Simulation summary

According to MACE-MPA-0+D3(BJ) (machine-learned potential), trigonal selenium (ε_biax = +3% in the (0001) plane, all other strains zero) has an energy relative to the unstrained cell of 5.746 meV/atom and a mean in-plane stress, positive in tension of 0.986 GPa.
According to GGA-PBE, InZnScO₄ in R3m, rhombohedral (+1% equibiaxial strain in (0001)) has an energy relative to the unstrained cell of 2.193 meV/atom and a mean in-plane stress, positive in tension of 2.843 GPa.
At the PET-OMat-S (machine-learned potential) level, PtMnTe₂ in Imm2, orthorhombic (+2.4% equibiaxial strain in (001)) shows an energy relative to the unstrained cell of 6.206 meV/atom and a mean in-plane stress, positive in tension of 1.787 GPa.
According to MACE-MPA-0 (machine-learned potential), TiHfPb₂O₆ in I4/m, tetragonal (uniaxial strain ε = +1.5% along [100]) has an energy relative to the unstrained cell of 1.728 meV/atom and a uniaxial stress, positive in tension of 2.757 GPa.
According to GFN1-xTB (tight binding), hexagonal-diamond germanium (ε_biax = -3% in the (0001) plane, all other strains zero) has an energy relative to the unstrained cell of 25.71 meV/atom and a mean in-plane stress, positive in tension of -6.061 GPa.
According to rev-vdW-DF2, Sn₄S₃Se₅ in Cm, monoclinic (-3% equibiaxial strain in (010)) has an energy relative to the unstrained cell of 11.14 meV/atom and a mean in-plane stress, positive in tension of -2.429 GPa.
According to PET-OMat-S (machine-learned potential), CuK₅Se₃ in P-62m, hexagonal (+1.5% equibiaxial strain in (0001)) has an energy relative to the unstrained cell of 2.286 meV/atom and a mean in-plane stress, positive in tension of 0.644 GPa.
At the PBE+D3(BJ) level, CdCl2 in R-3m (+3% biaxial strain in the (0001) plane) shows an energy relative to the unstrained cell of 7.782 meV/atom and a mean in-plane stress, positive in tension of 1.786 GPa.
According to SevenNet-0 (machine-learned potential), PtCoTi₂Si₂ in P2₁/m, monoclinic (uniaxial strain ε = +1.2% along [100]) has an energy relative to the unstrained cell of 0.700 meV/atom and a uniaxial stress, positive in tension of 1.231 GPa.
At the EAM (force field) level, eta2-CuAl (uniaxial strain ε = +3% along [001]) shows an energy relative to the unstrained cell of 4.635 meV/atom and a uniaxial stress, positive in tension of 3.738 GPa.
According to PET-OMAD-S (machine-learned potential), MoZrC₂ in P4/mmm, tetragonal (+1.5% equibiaxial strain in (001)) has an energy relative to the unstrained cell of 9.217 meV/atom and a mean in-plane stress, positive in tension of 8.444 GPa.
At the rigid-ion Morse (force field) level, MgZn3O4 in Cm (+3% uniaxial strain along [001]) shows an energy relative to the unstrained cell of 3.154 meV/atom and a uniaxial stress, positive in tension of 2.924 GPa.